the gas-phase protolysis MoCp2Cl2 + HCOOH → Mo(HCOO)CpCl2 + CpH; ωB97X-D3(BJ); length of the reacting Mo–C bond in the first reactant: 2.22 angstrom; MBO(Mo–C) for the reacting bond in the first reactant: 2.61; q(Mo) (Hirshfeld, reactant 1): 0.50 e; H–O interatomic distance for the bond undergoing reaction in the second reactant: 0.97 angstrom; Mayer bond order of the reacting H-O bond in the second reactant: 0.95
transition state of the gas-phase ligand exchange Mo(CH2CHCH2)Cp(CO)2 + TiCl4 → MoCpCl(CO)2 + Ti(CH2CHCH2)Cl3, step 1 of 2 on the singlet surface; ωB97X-D3(BJ); scissile Mo–C bond distance: 2.38 angstrom; Mayer bond order of the Mo–C bond broken in the reaction: 1.13; scissile Ti–Cl bond distance: 2.35 angstrom; Mayer bond order of the Ti–Cl bond broken in the reaction: 0.76; Mo-Cl bond distance (bond that forms during the reaction): 2.83 angstrom; MBO of the Mo–Cl bond that forms in the reaction: 0.37